Computed values

formula & system & method & remark & C_Q(⁶⁷Zn) [MHz] \\
\hline
a-InGaZnO4 obtained at a quenching rate of 3 K ps⁻¹ & Zn atom (bonded to 3 O; to 4 O without the defect; 1.93 Å from the defect) at an O vacancy (charge 0; the missing O was bonded to 2 Ga and 2 Zn; nearest metals Ga at 1.5 Å, Zn at 1.8 Å, Zn at 1.9 Å, Ga at 2.4 Å and Zn at 3.5 Å) & HSE06 on r2SCAN geometries & such values missed their lab check; a learned potential made the glass & 24.1 \\